compound; case; method; remark; shortest distance from the molecule's Mo to an inhibitor's F [Å]; height of the precursor's Mo above the undisturbed layer's top heavy atom [Å]; net Bader charge of the adsorbed molecule [e]
a-SiO2 with an OH site density of 4.1 sites/nm²; "MoO2Cl2 adsorbed on a full inhibitor layer of (dimethylamino)dimethyl(3,3,3-trifluoropropyl)silane (bound by SiMe2(C2H4CF3)(NMe2) + H* → SiC5H10F3* + C2H7N; 2.1 per nm²), 1.45 nm² cell"; r2SCAN+rVV10; "one patch of a glass that a learned potential made; the slab has a lower form"; 3.17; -0.8; 0.02